Within rev-vdW-DF2, the band of the torsion of OH bonded to Si (one mode per cell) at the reacting site before the step O-H* + SiMe3(NEt2) → O-SiMe2(NEt2)* + CH4 on amorphous SiO2 with 4.1 OH/nm² (1.5 nm² cell) (remark: not checked against measurements; one small patch, and a learned potential made the glass; less sure, as it couples to atoms that were held) is found to have an infrared intensity (per cell, field normal to the surface) of 18 km/mol.